First-principles data

Q: What does HSE06+D3(BJ) give for a Ga substitutional on Sn in S₃SeSnZr in Pmn2₁ (1 of 4 replaced)?
A: The computed widest gap near the Fermi level is 0.488 eV and the computed gap between filled and empty levels is 0.000 eV.

Task: estimate the r²SCAN result for the Al₃CoCuRh (010) surface in Amm2 (10.4 Å slab).
Answer: mean distance to the nearest neighbour 2.473 Å, distance between the film's outermost nuclei 8.759 Å and shortest distance between two atoms 2.396 Å

Q: What does GGA-PBEsol give for SSc₅Se₄ in Immm?
A: The density of states within about 0.2 eV of the Fermi level is 0.584 states/eV per atom, the shear modulus (Hill average) is 45.83 GPa, the Young's modulus (Hill average) is 118.2 GPa, the Poisson's ratio (Hill average) is 0.290, the longitudinal speed of sound in a polycrystal is 5.581 km/s and the transverse speed of sound in a polycrystal is 3.035 km/s.

Q: What does DFT-LDA give for the CaF₆Ti (110) surface in Fm-3m (11.6 Å slab)?
A: The electron affinity is 5.14 eV.

Task: estimate the mBEEF result for a neutral vacant P site in Fe₃Mg₂P in R-3m (periodic cell with 24 atoms) (remark: not the ground state).
Answer: density of states within about 0.4 eV of the Fermi level 0.696 states/eV per atom, spin polarisation near the Fermi level -46.86 %, net spin moment of the cell 27.68 μB and largest spin moment on one atom 2.650 μB

Task: estimate the GGA-PBEsol result for Ge substituting for As in LiSeAsS in Cm (1 in 8).
Answer: computed gap between filled and empty levels 0.000 eV

Q: What does r²SCAN give for Y2IrSi in Amm2?
A: The lattice constant a is 3.937 Å, the lattice constant b is 4.200 Å, the lattice constant c is 10.64 Å, the density is 7.517 g/cm³, the mean distance to the nearest neighbour is 2.722 Å and the shortest distance between two atoms is 2.466 Å.

Q: What does HISS give for the C₅Hf₄Zr (110) surface in I4/m (15.5 Å slab)?
A: The density of states within about 0.2 eV of the Fermi level is 0.074 states/eV per atom.

Q: What does SOGGA give for the (100) surface of Au3Ag2In2 in C2/m (9.2 Å film)?
A: The density of states within about 0.2 eV of the Fermi level is 0.321 states/eV per atom.

Task: estimate the HISS result for CaO₃SrY in C2/m.
Answer: density of states within about 0.4 eV of the Fermi level 0.167 states/eV per atom and energy of mixing from Ca2YO3 and Sr2YO3 in the P-3m1 structure 25.37 meV/atom

Task: estimate the r²SCAN result for MnMoP₂ in P6₃/mmc.
Answer: density of states within about 0.2 eV of the Fermi level 0.450 states/eV per atom, spin polarisation near the Fermi level -34.72 % and largest spin moment on one atom 2.572 μB

Task: estimate the optB88-vdW result for BrCa₂ClFH in I2₁2₁2₁ (remark: doubtful).
Answer: hole mass (harmonic mean over directions) 1.566 m_e